1. Pb3Ti2O7 [I4/mmm]: SevenNet-l3i5 (machine-learned potential) lowest ω_opt(Γ) (< 0 if imaginary) -143.4 cm⁻¹
2. A15 Mo3Si [Pm-3n]: DFT (PBEsol) lowest ω_opt(Γ) (< 0 if imaginary) 145.7 cm⁻¹